Simulation summary

## W(110) surface with a 1/2 ML (2×1) oxygen overlayer in threefold sites, Hf atom (in Cl3Hf; bonded to 3 Cl, and to 2 O of the surface) of reacted HfCl4 (split into Cl3Hf (on O and W) and Cl (on W)), adsorption density 0.88 nm⁻²
r2SCAN ΔSCF on r2SCAN+rVV10 geometries results
remark: not checked against measurements; other products may be lower; less sure for a transition metal in a compound
XPS chemical shift of Hf 4f7/2 vs. Hf bonded to 4 Cl in HfCl4(g) (adsorbate-free surface work function added): -2.62 eV
hafnium 4f7/2 chemical shift (initial-state part, relative to hafnium bonded to 4 Cl in HfCl4 vapour, after adding the work function of the surface without adsorbates): -0.11 eV
final-state (FS) term of the Hf 4f7/2 CLS (ref. Hf bound to 4 Cl in HfCl4 gas, adsorbate-free surface WF added): -2.51 eV

## hydroxylated m-HfO2(-111) slab with 2.3 singly coordinated and 2.3 bridge-bonded OH groups per nm² of surface, surface Hf atom (bonded to 6 O and H, and to C of the adsorbate; 1.8 Å below the adsorbate-free surface's top heavy atom) beside intact adsorbed BMe3, adsorption density 0.76 nm⁻²
r2SCAN ΔSCF on r2SCAN+rVV10 geometries results
remark: its lab check passed, but had no case like this; less sure for a transition metal in a compound
Hf 4f7/2 CLS relative to the substrate component: 0.18 eV
Hf 4f7/2 XPS shift due to initial-state effects, measured from the substrate's own peak: 0.14 eV
relaxation contribution to the Hf 4f7/2 chemical shift with respect to the substrate peak: 0.04 eV

## bare In0.5Ga0.5As(110), Hf atom (bonded to 4 Cl, and to As of the surface) of intact adsorbed HfCl4, coverage 0.69 per nm²
HSE06 ΔSCF on r2SCAN+rVV10 geometries results
remark: not checked against measurements; the alloy is an ordered stand-in; less sure, as electrons probably drifted into a level that the hole pulls down; less sure for a transition metal in a compound
Hf 4f7/2 XPS peak shift in binding energy, referenced to Hf with 4 bonded Cl neighbours in HfCl4 vapour: -2.35 eV

## amorphous Al2O3 with 7.2 OH per nm², Hf atom (in C16H41HfN4; bonded to 4 N, and to O of the surface) of reacted Hf(NEt2)4 (turned into C16H41HfN4 (with H from the slab, on O)), coverage 0.45 per nm²
PBEsol ΔSCF on r2SCAN+rVV10 geometries results
remark: not checked against measurements; one small patch, and a learned potential made the glass; the surface is metastable, as it has a lower form; other products may be lower; less sure for a transition metal in a compound
core-level Hf 4f7/2 binding-energy shift (relative to Hf bonded to 4 N in gaseous Hf(NEt2)4): -0.05 eV